First-principles data

Q: What does r²SCAN+D3(BJ) give for the neutral copper interstitial in Bi₃ScSb₂Te₉ (P3m1, #156) (45-atom cell)?
A: The calculated maximum gap around the Fermi energy is 0.628 eV and the calculated energy separation between the highest filled and lowest empty states is 0.000 eV.

Task: estimate the PET-OMAD-S (machine-learned potential) result for the AgPt(0001) surface (P3̄m1, #164) (9.5 Å film).
Answer: E_surf 1.15 J/m²

Task: estimate the GGA-PBEsol result for the VNb₅(1 1 0) surface (C2/m, #12) (6.1 Å film).
Answer: average DOS within approximately ±0.2 eV of the Fermi level 1.358 states/eV per atom

Task: estimate the r²SCAN+rVV10 result for CuNi₅ (P4/mmm, #123).
Answer: calculated bandgap energy 0.00 eV

Q: What does WC give for ordered CsMg₀.₅Zn₀.₅AgS₂ (C222, #21) (remark: doubtful)?
A: The direction-averaged hole mass m_h (harmonic mean) is 0.754 m_e.

Q: What does GGA-PBEsol give for the (100) surface of Cd3SnSe4 (I-42m) (9.4 Å film)?
A: The E_surf is 0.65 J/m².

Task: estimate the PET-OMat-S (machine-learned potential) result for GaZn₂Rh (P6₃/mmc, #194).
Answer: compression modulus 110 GPa

Task: estimate the HSE result for a nitrogen-for-phosphorus substitution (site 1 of 2) in Sc₄P₃Te (P6₃/mmc, #194) (1 in 18).
Answer: ΔE_sub 1.08 eV

Q: What does r²SCAN give for a bismuth-for-titanium substitution in δ′-Ti₂N (1 in 20)?
A: The c-axis lattice parameter is 8.936 Å, the average distance from the impurity site to the 3 nearest atoms is 2.608 Å and the volumetric strain based on volume per atom is 3.602 %.

Q: What does r²SCAN+D3(BJ) give for a gold-for-magnesium substitution (site 2 of 2) in ordered Mg₀.₃₇₅Zn₀.₆₂₅O (Fmm2, #42) (1 in 6)?
A: The calculated maximum gap around the Fermi energy is 0.462 eV and the calculated energy separation between the highest filled and lowest empty states is 0.462 eV.

Q: What does r²SCAN give for the TiTa₂O₆(0 0 1) surface (P4₂/mnm, #136) (8.9 Å film)?
A: The electron affinity is 3.58 eV.

Q: What does HSE12 give for a free-standing 2D crystal of SrGe₂I₆ (C2/m, #12) (2 layers)?
A: The ionization energy is 6.72 eV.

Q: What does PET-OMat-S (machine-learned potential) give for ordered Ru₂PdNiSi₂.₅Ge₁.₅ (Cm, #8)?
A: The volume is 14.2 Å³/atom.

Task: estimate the HSEsol result for the BiAgCsCl₆(1 0 0) surface (C2, #5) (3.6 Å film).
Answer: calculated bandgap energy 0.00 eV

Q: What does LDA give for AlRuBa₂O₆ (Fm3̄m, #225) (remark: not the ground state)?
A: The total magnetic moment per atom is 0.22 μB per atom.

Task: estimate the HSEsol result for the CdAs₂(0 0 1) surface (P2₁/c, #14) (4.1 Å film).
Answer: calculated bandgap energy 1.05 eV
Experiment gives bulk CdAs2 (tetragonal, I4122) a band gap of 1.0 eV.